{"formula": "C20H10N2", "sg": "P-1", "case": "at 3 GPa", "xc": "r2SCAN+D3(BJ)", "CBM effective mass [m0]": 2.12}
{"formula": "Pb5SSe3Te", "sg": "R3m", "xc": "r²SCAN", "remark": "doubtful", "hole effective mass (harmonic mean over directions) [m0]": 0.141}